First-principles data

Y4Hf5N10 (space group P2/m) by DFT-LDA => shear modulus 130 GPa, Young's modulus 323 GPa
AlZrTe (space group P4/nmm) by r2SCAN+rVV10 => formation energy -0.7 eV/atom
Ir2Si3Te3 (space group R-3) by r2SCAN+rVV10 => computed band gap 1.1 eV
Se3O4 (space group R-3) by r²SCAN => volume 19 Å³/atom